Within rev-vdW-DF2, an ordered monolayer of the carboxylic acid C13H26O2 (R-COOH → RCOO* + ½ H2, R = dodecyl) on clean cobalt (0001) surface (surface density 3.81 molecules per nm², 1 in each cell) (remark: not checked against measurements; uncertain by about 0.2 μB) is found to have an adsorption-induced change in the spin magnetic moment of the ferromagnetic slab of 0.0 μB per molecule.